First-principles data

| Compound | Space group | Case | Method | Remark | Computed bandgap energy [eV] | experiment |
|---|---|---|---|---|---|---|
| boron nitride (BN) | P6_3/mmc, No. 194 | (0001) biaxial strain, ε_∥ = +1%, ε_⊥ = 0 | rVV10 | - | 3.49 | unstrained BN (hexagonal, P63/mmc): band gap = 6.4 eV (approximate) |
| TiSiO4 | P2 | - | PBE | - | 4.02 | - |
| Ga2AlP3 | Cm, No. 8 | - | r²SCAN | - | 1.84 | - |
| ordered W0.5Mo0.5GeSi | C2/m, No. 12 | +0.75% isotropic strain within the (010) plane | PBE | - | 0.00 | - |
| V2MnCoAs2 | R3m, No. 160 | -4.5% isotropic strain within the (11-20) plane | PBEsol | doubtful: the gap is so narrow that the bands may be crossed or inverted | 0.09 | - |
| W2MoSi6 | C222, No. 21 | - | HSE06 | - | 0.36 | - |
| Cs2BaZrS4 | P-3m1 | at 2 GPa | LDA | - | 0.00 | - |
| In4GaYN6 | Cm, No. 8 | - | HSE06 | - | 1.65 | - |
| ordered InTe0.5Se0.5 | - | freestanding sheet, strained +3% along both in-plane axes | HSE06 | - | 1.70 | - |
| CuSnF6 | R-3 | +2% uniaxial strain along [0001], other dimensions held | PBEsol | - | 0.00 | - |
| Hf2ZrO6 | P-3m1, No. 164 | - | PBE | - | 3.57 | - |
| CuInGeSe4 | I-4, No. 82 | -1% isotropic strain within the (001) plane | PBE+D3(BJ) | - | 0.44 | unstrained CuInGeSe4 (tetragonal): band gap = 1.3 eV |